compound; symmetry; case; theory; remark; result
intermetallic AgPdAu2Sn16; P2; -; DFT (LDA); doubtful: it includes the strain energy of another functional's geometry; alloy formation enthalpy from the P2/c parent compounds PdAuSn8 and AgAuSn8 -1.196 meV per atom
(010)-oriented IKO3 surface; P2_1/m; t_film = 6.4 Å; PET-MAD-S 1.6 (machine-learned potential); -; E_surf 0.23 J/m^2
M-type GdTaO4; C2/c; Pb substituting for Ta, 1 in 4; DFT (r2SCAN); -; "total spin magnetic moment of the cell 27 Bohr magnetons; largest local spin magnetic moment μ_spin 6.924 Bohr magnetons"
ZrAu2Ga; Fm-3m; (110) surface, 9.3 Å film; HISS; -; electronic density of states near the Fermi level (within about 0.2 eV) 0.533 states/eV per atom
(110)-oriented intermetallic Pd4CuAl3 surface; P4/mmm; t_film = 4.3 Å; r2SCAN+SOC; -; electronic density of states near the Fermi level (within about 0.2 eV) 0.414 states/eV per atom
intermetallic Co2AgCu; I4/mmm; gold substitutional on copper, 1-in-9 replacement; BEEF-vdW; doubtful: it includes the strain energy of another functional's geometry; ΔE_sub 0.22 eV
(110)-oriented intermetallic MgZrPd2 surface; Fm-3m; t_film = 4.6 Å; DFT (r2SCAN); -; E_vac − E_F 3.84 eV
Nb4Ir4Ga2BiSb; I-4; -; PBE0; -; calculated E_gap 1.70 eV
CGe7; P-43m; neutral vacancy on the carbon sublattice, 32-atom supercell; DFT (PBEsol); -; electronic density of states near the Fermi level (within about 0.4 eV) 0.312 states/eV per atom
intermetallic CoNi5; P4/mmm; -; EAM (force field); -; atomic volume 10.9 A^3/atom
Sc6Se2S3; C2/m; P substituting for S (site 2 of 2), 1 in 9; DFT (r2SCAN); -; ΔE_sub 0.51 eV
intermetallic Hf4FePt; P4/mcc; nickel substitutional on iron, 1-in-4 replacement; hybrid DFT (HSE06); -; electronic density of states near the Fermi level (within about 0.4 eV) 0.705 states/eV per atom
intermetallic VWRhPt; Pmmm; copper substitutional on platinum, 1-in-8 replacement; MS-PBEl; doubtful: it includes the strain energy of another functional's geometry; ΔE_sub 1.70 eV
(100)-oriented ordered Mg0.75Zn0.25O surface; P4/nmm; t_film = 4.5 Å; DFT (PBEsol); -; ionization potential 4.10 eV
NaBaGaF6; P312; neutral H interstitial, 27-atom cell; DFT (PBEsol); -; total spin magnetic moment of the cell 1 Bohr magnetons
niobium molybdenum aluminum carbide Nb2Mo2AlC3; P6_3/mmc; -; rSCAN; -; electronic density of states near the Fermi level (within about 0.4 eV) 0.448 states/eV per atom